{"compound": "Au substituting for Si at the Σ5 (310)[001] symmetric tilt grain boundary in diamond-cubic Si", "system": "charge 0, one solute atom per 0.94 nm²", "method": "r2SCAN meta-GGA", "remark": "not checked against measurements", "segregation energy at the most stable site, relative to a substitutional site in bulk Si (negative = favorable segregation) [eV]": -0.65}